Simulation summary

rutile GeO₂ (space group P4₂/mnm) was studied in PBE+D3, where its ΔE (vs. P6222 phase) equals -167.5 meV/atom.